formula, case, functional, remark, length of the shortest tantalum–tantalum bond [angstrom], longest Ta-Ta bond distance [angstrom], distance from surface Ta to the bonded O atom of the adsorbate [angstrom]
adsorbate-free Ta(110), "surface Ta atom (bonded to 10 Ta, and to O of the adsorbate; level with the adsorbate-free surface's top heavy atom; one of 2 alike) beside reacted MeOH (split into CH3O (on Ta) and H (on Ta)), coverage 0.81 per nm²", r2SCAN+rVV10, other products may be lower, 2.79, 3.30, 2.21